Calculated properties

| formula | case | theory | average bond distance between Sn and the carboxyl O of the ligand [angstrom] | mean Sn–OH bond distance [angstrom] | number of hydrogen bonds donated to outer-sphere water molecules | number of hydrogen bonds accepted from outer-sphere water molecules |
|---|---|---|---|---|---|---|
| Sn(C2O4)(OH)2²⁻ (aq) | seesaw, singlet, ligand bound by 2 carboxyl O; ligand, in any protonation state: oxalate | B3LYP-D4/C-PCM with 12 explicit outer waters | 2.452 | 2.167 | 0.00 | 8 |